Computed values

Si-terminated MoSi2(10-11) slab (hexagonal bulk structure) with SiH2F2 adsorbed by detailed balance with unit sticking on r2SCAN+rVV10//rev-vdW-DF2 (remark: the same calculation in rev-vdW-DF2 missed its lab check on binding energies) -> base-10 logarithm of the desorption rate constant in s⁻¹ at 200 °C 12.7, base-10 logarithm of the desorption rate constant in s⁻¹ at 300 °C 13.0, base-10 logarithm of the desorption rate constant in s⁻¹ at 400 °C 13.2
Al(dmap)Cl2 adsorbed on Al/Ni-terminated NiAl(110), dmap: 1-dimethylamino-2-propoxide by detailed balance with unit sticking on optB88-vdW//rev-vdW-DF2 (remark: the same calculation in rev-vdW-DF2 missed its lab check on binding energies; an adsorbate has partly split) -> base-10 logarithm of the desorption rate constant in s⁻¹ at 200 °C -1.0, base-10 logarithm of the desorption rate constant in s⁻¹ at 300 °C 2.3, base-10 logarithm of the desorption rate constant in s⁻¹ at 400 °C 4.5
CO2 adsorbed on the Mo (321) facet by detailed balance with unit sticking on RPBE//rev-vdW-DF2 (remark: the same calculation in rev-vdW-DF2 missed its lab check on binding energies) -> base-10 logarithm of the desorption rate constant in s⁻¹ at 200 °C 5.0, base-10 logarithm of the desorption rate constant in s⁻¹ at 300 °C 7.0, base-10 logarithm of the desorption rate constant in s⁻¹ at 400 °C 8.3
CH3C(CH2)NH2 adsorbed on Cu(111) by detailed balance with unit sticking on r2SCAN+rVV10//rev-vdW-DF2 (remark: the same calculation in rev-vdW-DF2 missed its lab check on binding energies) -> base-10 logarithm of the desorption rate constant in s⁻¹ at 200 °C 5.7, base-10 logarithm of the desorption rate constant in s⁻¹ at 300 °C 7.5, base-10 logarithm of the desorption rate constant in s⁻¹ at 400 °C 8.8
SiFI3 adsorbed on Si-terminated MnP-type RhSi(011) (axes b < a < c) by detailed balance with unit sticking on rev-vdW-DF2 (remark: this method missed its lab check on binding energies; some starts fell apart, so it may be short-lived) -> base-10 logarithm of the desorption rate constant in s⁻¹ at 200 °C 8.4, base-10 logarithm of the desorption rate constant in s⁻¹ at 300 °C 9.9, base-10 logarithm of the desorption rate constant in s⁻¹ at 400 °C 10.8
CH4 on the Si-terminated C49-TiSi2(021) surface (a < c < b) by detailed balance with unit sticking on optB88-vdW//rev-vdW-DF2 (remark: the same calculation in rev-vdW-DF2 missed its lab check on binding energies) -> base-10 logarithm of the desorption rate constant in s⁻¹ at 200 °C 11.2, base-10 logarithm of the desorption rate constant in s⁻¹ at 300 °C 11.3, base-10 logarithm of the desorption rate constant in s⁻¹ at 400 °C 11.3
C2H6 on the mixed aluminum/iridium-terminated IrAl (110) surface by detailed balance with unit sticking on r2SCAN+rVV10//rev-vdW-DF2 (remark: the same calculation in rev-vdW-DF2 missed its lab check on binding energies) -> base-10 logarithm of the desorption rate constant in s⁻¹ at 200 °C 11.4, base-10 logarithm of the desorption rate constant in s⁻¹ at 300 °C 11.7, base-10 logarithm of the desorption rate constant in s⁻¹ at 400 °C 11.9
NHNH adsorbed on Rh(111) by detailed balance with unit sticking on r2SCAN+rVV10//rev-vdW-DF2 (remark: the same calculation in rev-vdW-DF2 missed its lab check on binding energies; the slab's lower magnetic state isn't used) -> base-10 logarithm of the desorption rate constant in s⁻¹ at 200 °C -6.4, base-10 logarithm of the desorption rate constant in s⁻¹ at 300 °C -2.3, base-10 logarithm of the desorption rate constant in s⁻¹ at 400 °C 0.5
CHICO adsorbed on the Ru (0001) facet by detailed balance with unit sticking on r2SCAN+rVV10//rev-vdW-DF2 (remark: the same calculation in rev-vdW-DF2 missed its lab check on binding energies; some starts fell apart, so it may be short-lived) -> base-10 logarithm of the desorption rate constant in s⁻¹ at 200 °C -20.4, base-10 logarithm of the desorption rate constant in s⁻¹ at 300 °C -13.6, base-10 logarithm of the desorption rate constant in s⁻¹ at 400 °C -8.9
CH3Cl adsorbed on Si-terminated PtSi(011) (axes b < a < c) by detailed balance with unit sticking on optB88-vdW//rev-vdW-DF2 (remark: the same calculation in rev-vdW-DF2 missed its lab check on binding energies) -> base-10 logarithm of the desorption rate constant in s⁻¹ at 200 °C 11.3, base-10 logarithm of the desorption rate constant in s⁻¹ at 300 °C 11.8, base-10 logarithm of the desorption rate constant in s⁻¹ at 400 °C 12.1
CoI2 on the mixed aluminum/cobalt-terminated CoAl (110) surface by detailed balance with unit sticking on rev-vdW-DF2 (remark: this method missed its lab check on binding energies) -> base-10 logarithm of the desorption rate constant in s⁻¹ at 200 °C -24.9, base-10 logarithm of the desorption rate constant in s⁻¹ at 300 °C -17.5, base-10 logarithm of the desorption rate constant in s⁻¹ at 400 °C -12.3
CH2CHCCH adsorbed on Ir(211) by detailed balance with unit sticking on rev-vdW-DF2 (remark: this method missed its lab check on binding energies) -> base-10 logarithm of the desorption rate constant in s⁻¹ at 200 °C -25.1, base-10 logarithm of the desorption rate constant in s⁻¹ at 300 °C -17.3, base-10 logarithm of the desorption rate constant in s⁻¹ at 400 °C -11.8
cyclo[C(CH2CH3)CH2CH2CH2CH] adsorbed on Ni/Si-terminated NiSi(010) (axes b < a < c) by detailed balance with unit sticking on optB88-vdW//rev-vdW-DF2 (remark: the same calculation in rev-vdW-DF2 missed its lab check on binding energies) -> base-10 logarithm of the desorption rate constant in s⁻¹ at 200 °C -1.5, base-10 logarithm of the desorption rate constant in s⁻¹ at 300 °C 2.0, base-10 logarithm of the desorption rate constant in s⁻¹ at 400 °C 4.5
F(ads) as an atomic adsorbate on Si-terminated Mo3Si(110) by detailed balance with unit sticking on rev-vdW-DF2 (remark: this method missed its lab check on binding energies) -> base-10 logarithm of the desorption rate constant in s⁻¹ at 200 °C -39.3, base-10 logarithm of the desorption rate constant in s⁻¹ at 300 °C -29.9, base-10 logarithm of the desorption rate constant in s⁻¹ at 400 °C -23.3
adsorbed Al(N(CH3)2)3 on the aluminum-terminated (100) surface of RuAl by detailed balance with unit sticking on RPBE//rev-vdW-DF2 (remark: the same calculation in rev-vdW-DF2 missed its lab check on binding energies) -> base-10 logarithm of the desorption rate constant in s⁻¹ at 200 °C 8.4, base-10 logarithm of the desorption rate constant in s⁻¹ at 300 °C 10.4, base-10 logarithm of the desorption rate constant in s⁻¹ at 400 °C 11.7
SiF4 adsorbed on Si/Ti-terminated Ti5Si3(0001) by detailed balance with unit sticking on RPBE//rev-vdW-DF2 (remark: the same calculation in rev-vdW-DF2 missed its lab check on binding energies; the program warned about an electronic state) -> base-10 logarithm of the desorption rate constant in s⁻¹ at 200 °C 11.0, base-10 logarithm of the desorption rate constant in s⁻¹ at 300 °C 11.9, base-10 logarithm of the desorption rate constant in s⁻¹ at 400 °C 12.5